First-principles data

## InP [F-43m, cubic], in tension along [100], other stresses relaxed
r²SCAN results
shortest In-P distance (among the unstrained crystal's neighbours, at the highest stress): 2.77 Å
longest In-P distance (among the unstrained crystal's neighbours, at the highest stress): 2.77 Å